Simulation summary

[LDA] YScFe₂CGe₂ (Cm, no. 8): density of states within about 0.4 eV of the Fermi level = 0.561 states/eV per atom
[HSE06+D3] Mo₂SSeTe₂ (Cm, no. 8), freestanding sheet, number of layers: 4: cleavage energy = 0.37 J/m2
[r²SCAN+rVV10] Hf₃Fe₂In (P4/mmm, no. 123): volume = 17.3 Å³/atom
[r2SCAN] MgCdSSe (P3m1), Sb substituting for S (next to 3 Cd and 1 Mg), 1 in 8: substitution energy = 3.12 eV
[r2SCAN] K₂CoF₆ (Fm3̄m, no. 225): volume = 15.0 Å³/atom
[HSE12] MgPbSn₂Te₄ (P2/m, no. 10): calculated widest gap near the Fermi level = 0.435 eV, calculated gap between filled and empty levels = 0.435 eV
[r2SCAN] Ti19MnGe14 (P312): lattice constant a = 7.661 Å, lattice constant c = 10.61 Å
[r2SCAN] Mn₂Zr₂CGe₂ (I4/mmm, no. 139), (100)-oriented surface, 9.5 Å thick: surface energy = 1.81 J/m2
[vdW-DF-cx] Pb3Sn2SSe4 (I4/mmm), neutral Pb vacancy (next to 4 S and 2 Se), 30-atom cell, from the pure elements (remark: doubtful: it includes the strain energy of another functional's geometry): defect formation energy = 2.03 eV
[r2SCAN] CrGa₃ (P4₂/mnm, no. 136): calculated widest gap near the Fermi level = 0.232 eV, calculated gap between filled and empty levels = 0.232 eV
[HSE06] CoPtNi₃ (I4mm, no. 107), (110)-oriented surface, 5.5 Å thick: calculated band gap = 0.00 eV
[r2SCAN] Rb₆Tl₃As₂P (C2, no. 5): energy of formation = -0.38 eV/atom
[LDA] HfTi₄Se₅Te₅ (P3m1, no. 156), neutral vacancy on the selenium sublattice (V_{Se}) (site 1 of 5), 45-atom cell, chemical potentials of the pure elements (remark: doubtful: it includes the strain energy of another functional's geometry): defect formation energy = 2.86 eV
[PET-OMat-S (machine-learned potential)] L12 NbRu₃ (Pm3̄m, no. 221), lutetium-on-niobium substitution (Lu_{Nb}), on 1 of 8 sublattice sites: substitution energy = 0.66 eV
[PBEsol] MgNi₅Te₆ (P3̄1m, no. 162): density of states within about 0.4 eV of the Fermi level = 0.628 states/eV per atom, shear modulus (Hill average) = 30.02 GPa, Young's modulus (Hill average) = 81.78 GPa, Poisson's ratio (Hill average) = 0.362, longitudinal speed of sound in a polycrystal = 4.179 km/s, transverse speed of sound in a polycrystal = 1.943 km/s
[WC] LaPd₄Sn₂ (I4/mcm, no. 140), (101)-oriented surface, 14.6 Å thick: work function = 3.86 eV
[PBEsol] PaCl₄ (I4₁/amd, no. 141), (001)-oriented surface, 7.5 Å thick: net moment = 0.20 μB/atom
[HSE06] RuSbS (P2₁, no. 4): density = 7.794 g/cm³, mean distance to the nearest neighbour = 2.399 Å, lattice constant a = 6.158 Å, lattice constant b = 6.150 Å, lattice constant c = 6.242 Å, β of the conventional cell = 113.2 °; vs lab value: RuSbS (arsenopyrite type, P21/c): density = 7.76 g/cm³ (298 K, X-ray density)
[MACE-MPA-0 (machine-learned potential)] Nb₃Ni₅Sb₅ (C2, no. 5), manganese-on-niobium substitution (Mn_{Nb}) (site 1 of 2), on 1 of 6 sublattice sites: substitution energy = 0.21 eV
[PBEsol] CsRb₄Br₅ (I4/mmm, no. 139), (110)-oriented surface, 13.9 Å thick: calculated band gap = 4.17 eV
[PBEsol] A15 Nb₃Te, nitrogen-on-tellurium substitution (N_{Te}), on 1 of 8 sublattice sites: density of states within about 0.4 eV of the Fermi level = 0.556 states/eV per atom
[r2SCAN] Co₃Ni₅ (Cmmm, no. 65): density of states within about 0.4 eV of the Fermi level = 0.932 states/eV per atom, spin polarisation near the Fermi level = -71.80 %, largest spin moment on one atom = 1.944 μB
[PBEsol] Mg₈La (I4/mmm, no. 139), (110)-oriented surface, 13.6 Å thick: calculated band gap = 0.00 eV
[LDA] SnGe₂Si₂ (C2/m, no. 12), (001)-oriented surface, 11.0 Å slab, dangling bonds saturated with H: calculated band gap = 0.65 eV